We ran r²SCAN+SOC on Y8C2BiSb3 (Amm2, #38) (remark: doubtful: it includes the strain energy of another functional's geometry) and found that its E_f is -0.96 eV/atom. We ran hybrid DFT (HSE06) on PdCo2(10-10) surface (P-62m, #189) (15.5 Å slab) (remark: doubtful: the cells may be in different spin or electronic states, so their differences needn't come from the stated change) and found that its DOS near E_F (about ±0.2 eV) is 0.246 states/eV per atom, its DOS spin polarization near E_F is -16.03 % and its max. atomic spin moment m_s is 2.284 μB.